TM predicts that a neutral S-on-Pt antisite defect (next to 3 S and 3 Se) in SnPt<sub>3</sub>S<sub>4</sub>Se<sub>4</sub> (space group Cm) (36-site supercell, all Δμ = 0 relative to the elemental phases) (remark: doubtful: it includes the strain energy of another functional's geometry) has a formation enthalpy of 2.28 eV.
HSE06 gives a neutral vacancy on the Al sublattice (5-fold site) in LaAl<sub>4</sub> (space group I4/mmm) (25-atom host supercell, La-rich regime) (remark: doubtful: it includes the strain energy of another functional's geometry) a formation enthalpy of -0.23 eV.
PBEsol gives a neutral Ga self-interstitial in Hf<sub>2</sub>In<sub>4</sub>Ga (space group P4/mbm) (28-site supercell, all Δμ = 0 relative to the elemental phases) a formation enthalpy of 0.68 eV.
PBEsol gives a neutral vacancy on the Zr sublattice in ZrTi<sub>2</sub>N<sub>3</sub> (space group I4/mmm) (30-site supercell, all Δμ = 0 relative to the elemental phases) a formation enthalpy of 3.71 eV.
r2SCAN predicts that a neutral vacancy on the Pt sublattice (12-fold site) in Pt<sub>5</sub>TlAs (space group P4/mmm) (28-site supercell, all Δμ = 0 relative to the elemental phases) has a formation enthalpy of 0.20 eV.
HSE06 predicts that a neutral Tl-on-Ac antisite defect in AcYTl<sub>2</sub>Se<sub>4</sub> (space group P2/m) (32-site supercell, all Δμ = 0 relative to the elemental phases) (remark: doubtful: it includes the strain energy of another functional's geometry) has a formation enthalpy of 5.71 eV.
HSE06 predicts that a neutral vacancy on the Zn sublattice in Y<sub>4</sub>ZnN<sub>3</sub> (space group P6<sub>3</sub>/mmc) (48-site supercell, all Δμ = 0 relative to the elemental phases) (remark: doubtful: it includes the strain energy of another functional's geometry) has a formation enthalpy of 0.91 eV.
PET-OMat-S (machine-learned potential) predicts that a neutral S vacancy (site 5 of 5) in Pb5Sn2S5Se2 (space group Cm) (42-atom cell, from the pure elements) has a formation enthalpy of 1.85 eV.
OFR2 gives a neutral vacancy on the Rh sublattice in SrRhGa<sub>6</sub> (space group P4/mmm) (32-site supercell, all Δμ = 0 relative to the elemental phases) (remark: doubtful: it includes the strain energy of another functional's geometry) a formation enthalpy of 2.26 eV.
r2SCAN+D4 gives a neutral Ga vacancy (site 2 of 5) in Ga5Al3P2As6 (space group Pm) (32-atom cell, from the pure elements) (remark: doubtful) a formation enthalpy of 3.84 eV.
r2SCAN+D4 predicts that a neutral H interstitial in Ba2AgZn3In4 (space group P-4m2) (30-atom cell, from the pure elements) has a formation enthalpy of -0.09 eV.
LDA gives a neutral vacancy on the Ge sublattice in Sn<sub>2</sub>GeSe<sub>3</sub> (space group P3m1) (24-site supercell, all Δμ = 0 relative to the elemental phases) (remark: doubtful: it includes the strain energy of another functional's geometry) a formation enthalpy of 0.57 eV.
PET-OMAD-S (machine-learned potential) gives a neutral vacancy on the H sublattice in Ca<sub>5</sub>Sn<sub>3</sub>H (space group Fmmm) (36-site supercell, all Δμ = 0 relative to the elemental phases) a formation enthalpy of 0.77 eV.
rMS-RPBEl gives a neutral Zr vacancy (site 5 of 5) in HfZr12Al3 (space group P4/mmm) (32-atom cell, from the pure elements) (remark: doubtful: it includes the strain energy of another functional's geometry) a formation enthalpy of 2.32 eV.
r2SCAN+rVV10 gives a neutral vacancy on the Sr sublattice in SrNiCu<sub>2</sub> (space group R3m) (32-site supercell, all Δμ = 0 relative to the elemental phases) a formation enthalpy of 2.95 eV.
r2SCAN+rVV10 gives a neutral vacancy on the Ti sublattice (14-fold site) in Ti<sub>3</sub>Co (space group Cmcm) (24-atom host supercell, Co-rich regime) a formation enthalpy of 2.64 eV.
PBEsol predicts that a neutral vacancy on the Se sublattice (site 2 of 4) in a sheet of InGa<sub>3</sub>Se<sub>4</sub> (32-site supercell, all Δμ = 0 relative to the elemental phases) has a formation enthalpy of 2.81 eV.
SevenNet-l3i5+D3(BJ) (machine-learned potential) gives a neutral Sb self-interstitial in In<sub>3</sub>Al<sub>4</sub>AsSb<sub>6</sub> (space group R3m) (42-site supercell, all Δμ = 0 relative to the elemental phases) a formation enthalpy of 1.82 eV.
r2SCAN gives a neutral vacancy on the Al sublattice in In<sub>3</sub>AlAs<sub>2</sub>Sb<sub>2</sub> (space group Pmm2) (32-site supercell, all Δμ = 0 relative to the elemental phases) a formation enthalpy of 3.10 eV.
rVV10 gives a neutral I interstitial in I (space group Cmcm) (32-atom cell, from the pure elements) (remark: doubtful: it relaxed to a cell whose proportions differ from the given one's by over 8%) a formation enthalpy of 1.55 eV.
optB86b-vdW gives a neutral S self-interstitial in In<sub>3</sub>GaSe<sub>2</sub>S<sub>2</sub> (space group Cm) (24-site supercell, all Δμ = 0 relative to the elemental phases) (remark: doubtful: it includes the strain energy of another functional's geometry) a formation enthalpy of 1.10 eV.
r2SCAN+D3(BJ)-ATM predicts that a neutral vacancy on the Te sublattice (site 5 of 6) in TaTe<sub>3</sub> (space group P2<sub>1</sub>/m) (32-atom host supercell, Ta-rich regime) (remark: doubtful: it includes the strain energy of another functional's geometry) has a formation enthalpy of 1.85 eV.
r2SCAN gives a neutral vacancy on the Sb sublattice (site 1 of 7) in InGa<sub>6</sub>Sb<sub>7</sub> (space group P1) (28-site supercell, all Δμ = 0 relative to the elemental phases) a formation enthalpy of 2.91 eV.
LDA gives a neutral Se-on-Te antisite (site 1 of 6) in WMo3Se2Te6 (space group Cm) (24-atom cell, from the pure elements) (remark: doubtful: it includes the strain energy of another functional's geometry) a formation enthalpy of -0.50 eV.